First-principles data

hydroxylated (101) face of α-cristobalite SiO₂ with 4.9 OH nm⁻² present as single silanols, band of the O-H stretch of hydrogen-bonded OH bonded to Si (the lower in wavenumber of 2 such; one mode per cell) at the reacting site after the step O-SiMe3* + SiH2(NEt2)2 → O-SiH2(NEt2)* + SiMe3(NEt2) (earlier: SiMe3(NMe2) binds at O-H and loses NMe2 as HNMe2), in-plane cell area of 1.6 nm² / rev-vdW-DF2 (remark: not checked against measurements; the product may have lower forms) / surface-normal component of the infrared intensity per cell: 670 km/mol
CO on Br-precovered Mo(110) (6.2 Br/nm²), in-plane cell area 1.12 nm² / rev-vdW-DF2 / net adsorbate charge (Bader partitioning of the electron density): -0.54 e / ΔWF on adsorption: 0.23 eV / ω_max of the adsorbate (harmonic): 1824 1/cm
2H-AlN, B_Al–S_N complex, minimum-energy configuration at every charge state / HSE06 (remark: not checked against measurements) / change in defect formation energy at -1.5% volumetric strain under hydrostatic deformation, charge state +1, Fermi level at the VBM: 38 meV / change in defect formation energy at +1.5% volumetric strain under hydrostatic deformation, charge state +1, Fermi level at the VBM: -38 meV / strain-induced shift in formation energy under -2% in-plane biaxial strain on (001), q = +1, EF = E_VBM: -76 meV / strain-induced shift in formation energy under +2% in-plane biaxial strain on (001), q = +1, EF = E_VBM: 72 meV / strain-induced shift in formation energy for the lowest-energy defect orientation, uniaxial stress along [100], -1% strain, q = +1, EF = E_VBM: -58 meV / strain-induced shift in formation energy for the lowest-energy defect orientation, uniaxial stress along [100], +1% strain, q = +1, EF = E_VBM: -3 meV
alpha-Al₂O₃, Hf_Al–V_Al complex, charge -1, spin 1/2, about C1 symmetry, nucleus: Al with 6 O at 1.85 to 1.94 Å, 1.89 Å from the atom with the most spin / DD-PBE0 on HSE06 geometries (remark: the isotropic part lacks core polarization) / isotropic component of the aluminum-27 hyperfine interaction: -20.0 MHz / ²⁷Al anisotropic hyperfine constant b (A∥ = a + 2b): 1.14 MHz
amorphous indium-gallium oxide (3:1 In:Ga), Ga atom (with a share of the trapped electrons; neighbours O at 1.90, 1.91 and 1.98 Å; nearest metal Ga at 2.70 Å; 3.89 Å from the defect) at interstitial H (charge -1; as a hydroxyl; nearest metals In at 2.6 Å, In at 2.6 Å, In at 2.7 Å, In at 2.7 Å and In at 3.1 Å) / r²SCAN (remark: not checked against measurements; a learned potential made the glass; metals trap two of the electrons, and in HSE06 such forms are almost never as stable as charge +1; includes a lasting rearrangement of the glass; without the cell's charged background, about 0.2 eV higher per unit of positive charge; with the core hole its sign may differ) / ΔEB(Ga 1s, initial state) with respect to the pristine-film Ga average: 0.31 eV / defect-induced initial-state shift in the Ga 1s binding energy of the same atom: 0.44 eV
P substituting for Si, plus added H, near the SiO₂/Si(001) interface in structural model 3, in the silicon, 0.3 Å away from interface 1 / HSE06 (remark: one site in one model; the passivant doesn't stay bonded at the defect) / M_tot (spin) for charge state +2: 0.00 Bohr magnetons
HfZrO₄ (space group Pc), Zn_Hf, polar orthorhombic phase, Hf and Zr in alternate (001) planes, charge -1, spin 1/2, about C1 symmetry, nucleus: Hf with 7 O at 2.03 to 2.27 Å, 4.69 Å from the atom with the most spin / r2SCAN on HSE06 geometries (remark: this charge is never the stable one; the isotropic part lacks core polarization) / isotropic hyperfine coupling constant of ¹⁷⁷Hf: 3.23 MHz / axial part (A∥ − A_iso)/2 of the ¹⁷⁷Hf hyperfine tensor: 1.11 MHz
SiH₃ adsorbate on the Si termination of CoSi₂(111) with an existing CH₃ adlayer (5.4 CH₃ nm⁻²), in-plane cell area 1.12 nm² / rev-vdW-DF2 (remark: the surface itself rearranges) / net adsorbate charge (Bader partitioning of the electron density): -0.20 e / ΔWF on adsorption: -0.04 eV / ω_max of the adsorbate (harmonic): 2105 1/cm
amorphous SiO₂/amorphous InGaZnO₄ heterostructure, In atom (bonded to 5 O at 2.01 to 2.15 Å; 3.8 Å from the defect's centre; 4.8 Å into the amorphous InGaZnO4 from the interface) at interstitial O (charge 0; 3.2 Å into the amorphous InGaZnO4 from the interface) in a stack / PBEsol ΔSCF on HSE06 geometries (remark: atoms' shifts narrowly missed their lab check; one small model of the interface; includes a wider rearrangement of the stack) / defect-induced shift in the In 3d binding energy of the same atom: -0.02 eV / In 3d chemical shift due to initial-state effects, relative to the same atom in the defect-free system: -0.03 eV / In 3d ΔBE, final-state part (with defect minus without, same atom): 0.01 eV
2H-MoTe2 (P63/mmc) with Se on 2.08% of the Te sites (5.4×10²⁰ cm⁻³), bulk layered crystal, periodic array of neutral dopants, at the undoped r2SCAN+rVV10 lattice, no spin-orbit coupling / HSE06 on r2SCAN+rVV10 geometries (remark: not checked against measurements) / zone-folding-corrected conduction-band group velocity relative to the undoped band's, at the Fermi level that one electron per dopant would give: 0.99 / retained spectral weight (unfolded conduction band, at the level for 1 electron/dopant): 97 % / contribution of selenium orbitals to the conduction band at the hypothetical Fermi surface for one electron per dopant: 0.4 % / host CB weight on the substitution site before doping (at EF for one electron per dopant): 0.5 %
SiH₄(ads) → SiH₃(ads) + H(ads) on Rh(211) at a Cl precoverage of 5.6 nm⁻², in-plane cell area 1.07 nm² / harmonic transition-state theory on RPBE//rev-vdW-DF2 (remark: an adsorbed state may be short-lived; only a state on top of the layer, and a chemisorbed one may have been missed; it may split as it lands; no saddle, as the path falls straight to the products; the reactant is unbound in this method, so this means little) / log10(kf/s⁻¹) at 200 °C: 7.5 / log10(kf/s⁻¹) at 300 °C: 8.1 / log10(kf/s⁻¹) at 400 °C: 8.5
antipolar orthorhombic (Pbca) HfO₂ doped with 6.25 cat.% La, charge-compensated by oxygen vacancies on 1.56% of the O sites, coherent with the (001) plane of the polar phase at +1% biaxial strain, in its own most stable orientation, one SQS supercell (Hf₃₀La₂O₆₃) / r2SCAN+rVV10 / average AIM (Bader) charge of La: 2.14 e / average AIM (Bader) charge of Hf: 2.73 e / average AIM (Bader) charge of O: -1.37 e
amorphous In-Ga-Zn oxide (In:Ga:Zn = 3:1:1), Zn atom (bonded to 4 O; 2.38 Å from the defect) at an O vacancy holding two H (charge +2; as one H on metal and a hydroxyl; the missing O was bonded to 3 In and 1 Zn; nearest metals In at 2.1 Å, In at 2.2 Å, Zn at 2.7 Å, In at 2.7 Å and Zn at 2.9 Å) / HSE06 on r2SCAN geometries (remark: such values missed their lab check; a learned potential made the glass) / ⁶⁷Zn C_Q: 21.3 MHz
diamond cubic Si, Bi_Si–Pt_Si complex, charge 0, spin 1/2, about Cs symmetry, nucleus: Si with 4 Si at 2.35 to 2.36 Å, 3.47 Å from the atom with the most spin / HSE06 (remark: the ground state is unsure) / site spin magnetisation (Voronoi-cell integration): 0.037 electrons / s-projected spin magnetization within the atom's PAW sphere: 0.002 electrons / Np↑ − Np↓ in the atom's PAW sphere: 0.007 electrons / atomic d spin population ρd (PAW sphere): 0.004 electrons
wurtzite BeO (space group P63mc), B on Be's site next to interstitial H, charge 0, Cs symmetry, atom: the defect's B, with 1 H and 3 O as neighbours / r²SCAN / largest wavenumber from the one-atom partial Hessian (rest of the lattice frozen): 1018 1/cm / middle principal Einstein frequency of the atom with the rest of the lattice held fixed: 833 1/cm / Einstein wavenumber along the softest principal axis (all other atoms fixed): 815 1/cm
monoclinic HfO₂ (space group P2₁/c), Ca_Hf–Cuᵢ complex, charge 0, spin 1/2, about C1 symmetry, nucleus: Hf with 7 O at 2.05 to 2.22 Å and 1 Cu at 2.58 Å, 2.58 Å from the atom with the most spin / r2SCAN on HSE06 geometries (remark: hardly checked against measurements for such a metal; the isotropic part lacks core polarization) / isotropic hyperfine coupling constant of ¹⁷⁷Hf: -5.75 MHz / axial part (A∥ − A_iso)/2 of the ¹⁷⁷Hf hyperfine tensor: -0.32 MHz